At the r²SCAN+rVV10 level, YRh$_{2}$Zn$_{3}$ intermetallic (space group No. 191) shows a crystallographic density D$_{x}$ of 8.33 g/cm^3, a ΔE vs. competing phases of 4 meV atom⁻¹, a cohesive energy E$_{c}$ of 4.09 eV atom⁻¹ and a Fermi-level density of states of 0.49 per eV per atom. At the rev-vdW-DF2 level, Rb$_{3}$I$_{2}$ (rubidium iodide) (space group No. 166) shows a crystallographic density D$_{x}$ of 2.92 g/cm^3, a ΔE vs. competing phases of 41 meV atom⁻¹ and a Fermi-level density of states of 0.22 per eV per atom.